Computed values

| compound | system | functional | remark | intensity-weighted band centre (harmonic) [1/cm] |
|---|---|---|---|---|
| α-cristobalite SiO2(101) surface with 4.9 single silanol groups per nm² | band of the bend of CH bonded to two C and Hf (the 6th highest in wavenumber of 6 such; 6 modes per cell) at the reacting site before the step O-Hf(C5H5)2Cl* + H2O → O-Hf(C5H5)2(OH)* + HCl (earlier: HfCp2Cl2 binds at O-H and loses Cl as HCl), 1.6 nm² cell | rev-vdW-DF2 | such values missed their lab check in r2SCAN+rVV10 | 814 |